Simulation summary

Compound; Symmetry; Functional; Remark; Energy of mixing ΔE_mix (reference states: V2CAs2 and V2CP2, both in space group R-3m) [meV atom⁻¹]
V2CAsP; P2/m; DFT-LDA; doubtful: the cell and its end members may not have kept one structure; 19.86